First-principles data

According to rev-vdW-DF2, RuOF4* → RuOF3* + F* on Ru(0001) precovered with 11.8 H/nm² (slab area 1.02 × 10⁻¹⁴ cm² per cell) (remark: this method missed its lab check on clean surfaces' barriers) has a barrier height from the adsorbed reactant to the transition state of 0.09 eV, an Ea,app (from the gas-phase reactant) of -2.97 eV and a change in apparent activation energy relative to the clean surface, both measured from the gas phase of 1.40 eV.